wurtzite aluminium nitride (space group P63mc, hexagonal), Sb atom occupying a N lattice site, charge +2, spin 1, about Cs symmetry, nucleus: Al with 4 N at 1.87 to 2.04 Å, 1 Sb at 2.56 Å and 3 Al at 2.57 to 2.58 Å, 2.56 Å from the atom with the most spin by r²SCAN on HSE06 geometries (remark: the isotropic part lacks core polarization) => isotropic ²⁷Al hyperfine coupling a -17.8 MHz, axial ²⁷Al hyperfine coupling b (A∥ = a + 2b) 2.58 MHz
theta-aluminum(III) oxide, complex formed by a missing O atom and a missing O atom, charge +1, spin 1/2, on the O site with 3 Al at a mean 1.83 Å and the O site with 3 Al at a mean 1.79 Å, about C1 symmetry, nucleus: Al with 5 O at 1.84 to 1.98 Å, 3.32 Å from the atom with the most spin by r²SCAN on HSE06 geometries (remark: this charge is never the stable one; the isotropic part lacks core polarization) => isotropic ²⁷Al hyperfine coupling a 79.9 MHz, axial ²⁷Al hyperfine coupling b (A∥ = a + 2b) 7.52 MHz